DFT results

crystal  space group  case  method  remark  result
cubic Ag3Ga  Pm-3m  +1.6% biaxial strain in the (111) plane  HSE06 hybrid DFT  -  average DOS within approximately ±0.2 eV of the Fermi level 0.286 states/eV per atom; Fermi-surface average of v_F 12.60 10⁵ m/s; total energy per atom referenced to zero strain 4.073 meV per atom; half-trace of the in-plane stress tensor (compression negative) 2.300 GPa
Sn3Ge2Si3  P3m1  at 0.5 GPa  DFT-LDA  -  average DOS within approximately ±0.2 eV of the Fermi level 0.183 states/eV per atom
TiPtNiZn  I-4m2  -2.25% uniaxial strain along [100], other dimensions held  DFT-LDA  doubtful: the average over energy may be far from the value at the Fermi level itself, and can even change the other way  average DOS within approximately ±0.2 eV of the Fermi level 0.663 states/eV per atom
Ni2Cu3Al3  P-62m  -  HSE12s  -  average DOS within approximately ±0.2 eV of the Fermi level 0.217 states/eV per atom
cubic CaLaPdAu  F-43m  -  GGA-PBEsol  -  average DOS within approximately ±0.2 eV of the Fermi level 0.606 states/eV per atom; Fermi-surface average of v_F 5.739 10⁵ m/s; polycrystalline shear modulus in the Voigt-Reuss-Hill approximation 23.75 GPa; aggregate Young's modulus Y (VRH) 64.15 GPa; elastic constant C11 103.1 GPa; elastic constant C12 55.68 GPa
SrPdMg  P-6m2  -  r2SCAN+SOC  -  average DOS within approximately ±0.2 eV of the Fermi level 0.420 states/eV per atom; Fermi-surface average of v_F 6.756 10⁵ m/s
Sn5Pb2Si3  R3m  on the lattice of Sn5Ge2Si3  DFT-LDA  -  average DOS within approximately ±0.2 eV of the Fermi level 0.149 states/eV per atom
orthorhombic Ti4PdAu  Cmmm  -  DFT-LDA  -  average DOS within approximately ±0.2 eV of the Fermi level 0.626 states/eV per atom
ZrAu  Cmcm  on the lattice of ZrRh  AM05  -  average DOS within approximately ±0.2 eV of the Fermi level 0.979 states/eV per atom; Fermi-surface average of v_F 2.658 10⁵ m/s
Ir5Rh3  P4/mmm  -  HSE06 hybrid DFT  -  average DOS within approximately ±0.2 eV of the Fermi level 0.747 states/eV per atom
hexagonal TiPdGe  P-6m2  -  GGA-PBEsol  -  average DOS within approximately ±0.2 eV of the Fermi level 0.549 states/eV per atom; Fermi-surface average of v_F 3.456 10⁵ m/s; polycrystalline shear modulus in the Voigt-Reuss-Hill approximation 65.62 GPa; aggregate Young's modulus Y (VRH) 173.8 GPa; elastic constant C11 290.8 GPa; elastic constant C12 168.8 GPa
rhombohedral GeSb2Se2Te2  R-3m  -  DFT-LDA  -  average DOS within approximately ±0.2 eV of the Fermi level 0.120 states/eV per atom; polycrystalline shear modulus in the Voigt-Reuss-Hill approximation 34.81 GPa; aggregate Young's modulus Y (VRH) 87.24 GPa; elastic constant C11 102.4 GPa; elastic constant C12 24.13 GPa; elastic constant C13 47.91 GPa
hexagonal ScPtZn  P-62m  -  r2SCAN+SOC  -  average DOS within approximately ±0.2 eV of the Fermi level 0.673 states/eV per atom
orthorhombic TiRh5  Cmmm  +1% uniaxial strain along [001]  r2SCAN meta-GGA  -  average DOS within approximately ±0.2 eV of the Fermi level 1.027 states/eV per atom; total energy per atom referenced to zero strain 1.107 meV per atom; tension-positive uniaxial stress 2.563 GPa
orthorhombic Nb3WSn2  Amm2  -  SCAN+rVV10  -  average DOS within approximately ±0.2 eV of the Fermi level 0.472 states/eV per atom
orthorhombic ZrTe  Pnma  on the lattice of TiTe  SCAN+rVV10  -  average DOS within approximately ±0.2 eV of the Fermi level 0.457 states/eV per atom